## orthorhombic NiMn3S4 [Fmm2, orthorhombic]
r2SCAN+rVV10 results
formation energy per atom: -0.90 eV per atom